First-principles data

PBE gives WCrSi4 in Cmmm (remark: doubtful) a density of electronic states g(E) within roughly 0.2 eV on either side of the Fermi level of 0.115 states/eV per atom.

r2SCAN predicts that monoclinic SnSi₂ in C2/m has a cell volume per atom of 24.5 Å³ per atom.

PBE+D3(BJ) gives Cl substituting for Se (site 2 of 2) in In4TeSe2S in P3m1 (1 in 8) a lattice parameter a of 4.088 Å, a cell parameter along the c axis of 16.60 Å, an average bond length at the dopant site (3 nearest neighbors) of 2.750 Å and a ΔV/V (per-atom volumes) of 0.379 %.

PBE predicts that orthorhombic Li₂GeO₃ in Cmc2₁ has an enthalpy of formation of -1.97 eV per atom.

r2SCAN gives orthorhombic Al₂Ga₃AsSb₄(100) in Imm2 (4.3 Å thick layer) an ionisation energy of 5.15 eV.

LDA+U predicts that a film with its surfaces parallel to the (001) planes of MgO (approximately 8 Å thick, with Ni on the outermost Mg sites) has an electron affinity (EA) of 3.02 eV.

PBEsol gives tetragonal TiHf₄N₅(110) in I4/mmm (4.5 Å thick layer) a surface energy γ of 1.70 J/m2.

PBE gives a neutral nitrogen vacancy (V_{N}) (next to 1 Al and 3 Ga) in trigonal AlGaN₂ in P3m1 (36-atom supercell) an average outward relaxation of the first-neighbor shell around the defect of -0.062 Å and a maximum host-atom displacement of 0.103 Å.

PBEsol gives a sheet of Ge10SiCP12 an electron affinity (EA) of 4.51 eV.

PET-MAD-S 1.6 (machine-learned potential) predicts that a neutral aluminum antisite on the rhodium site (Al_{Rh}) in tetragonal Al₂RhIr in P4/mmm (32-atom supercell, referenced to the pure elements) has a ΔEf of 2.53 eV.

PBE gives a neutral oxygen vacancy (V_{O}) (site 1 of 2) in tetragonal ZrBaO₃ in I4/mcm (30-atom supercell, referenced to the pure elements) a ΔEf of 6.37 eV.

PBE+D3(BJ) predicts that TiS2 in P-3m1 has a Fermi velocity averaged over the Fermi surface of 3.330 10⁵ m/s.

PBEsol gives trigonal In₃NPAs in P3m1 a density of electronic states g(E) within roughly 0.2 eV on either side of the Fermi level of 0.120 states/eV per atom.

HSE06 gives a film with its surfaces parallel to the (101̄0) planes of NbN (film thickness ~10 Å) a calculated bandgap of 0.00 eV.

PBE predicts that orthorhombic NbTa(010) in Cmmm (9.3 Å thick layer) has a density of electronic states g(E) within roughly 0.2 eV on either side of the Fermi level of 1.211 states/eV per atom.

r2SCAN gives triclinic AlIn₅As₆ in P1 a calculated max. energy gap near EF of 0.416 eV and a calculated HOMO-LUMO energy gap ΔEHL of 0.416 eV.